Computed values

BaCu2SnS4 (CBTS) (#152) by DD-RSH-CAM with spin-orbit coupling => calculated DD-RSH-CAM direct–fundamental gap difference Eg,dir − Eg 0.02 eV
BaB2Se6 (#64) by DD-RSH-CAM with spin-orbit coupling => calculated DD-RSH-CAM direct–fundamental gap difference Eg,dir − Eg 0.00 eV
BIBO (bismuth triborate) by DD-RSH-CAM with spin-orbit coupling => calculated DD-RSH-CAM direct–fundamental gap difference Eg,dir − Eg 0.32 eV
LiBaN (#62) by DD-RSH-CAM with spin-orbit coupling => calculated DD-RSH-CAM direct–fundamental gap difference Eg,dir − Eg 0.00 eV
NaAlSiO4 (#198) by DD-RSH-CAM => calculated DD-RSH-CAM direct–fundamental gap difference Eg,dir − Eg 0.04 eV
Ca3InP3 (#62) by DD-RSH-CAM with spin-orbit coupling => calculated DD-RSH-CAM direct–fundamental gap difference Eg,dir − Eg 0.00 eV
pyrochlore lutetium stannate by DD-RSH-CAM with spin-orbit coupling => calculated DD-RSH-CAM direct–fundamental gap difference Eg,dir − Eg 0.00 eV
Sr2SeBr2 (#164) by DD-RSH-CAM with spin-orbit coupling => calculated DD-RSH-CAM direct–fundamental gap difference Eg,dir − Eg 0.40 eV
bismutocolumbite (bismuth niobate) by DD-RSH-CAM with spin-orbit coupling => calculated DD-RSH-CAM direct–fundamental gap difference Eg,dir − Eg 0.04 eV
Pb2MoO5 (C2/m) by DD-RSH-CAM with spin-orbit coupling => calculated DD-RSH-CAM direct–fundamental gap difference Eg,dir − Eg 0.37 eV
AgGa2AsSe2 (I-4m2) by DD-RSH-CAM with spin-orbit coupling => calculated DD-RSH-CAM direct–fundamental gap difference Eg,dir − Eg 0.00 eV
AlCl3 (aluminum chloride) (#63) by DD-RSH-CAM => calculated DD-RSH-CAM direct–fundamental gap difference Eg,dir − Eg 0.05 eV
K4Hf5O12 (#164) by DD-RSH-CAM with spin-orbit coupling => calculated DD-RSH-CAM direct–fundamental gap difference Eg,dir − Eg 0.00 eV
Ca2Hf7O16 (#148) by DD-RSH-CAM with spin-orbit coupling => calculated DD-RSH-CAM direct–fundamental gap difference Eg,dir − Eg 0.03 eV
Mg3Al14O24 (#8) by DD-RSH-CAM => calculated DD-RSH-CAM direct–fundamental gap difference Eg,dir − Eg 0.15 eV
Sr(SCN)2 (strontium thiocyanate) (#15) by DD-RSH-CAM with spin-orbit coupling => calculated DD-RSH-CAM direct–fundamental gap difference Eg,dir − Eg 0.10 eV